First-principles data

HCOOH adsorbed on the Ru(10-15) surface at an ethylbenzene precoverage of 1.8 nm⁻², 1.69 nm² cell, PhEt: ethylbenzene
functional: rev-vdW-DF2
remark: an adsorbed state may be short-lived
adsorbate net charge from Bader charge analysis: -0.59 e
adsorption-induced work function change: 0.08 eV
highest harmonic vibrational frequency of the adsorbate: 3514 cm^-1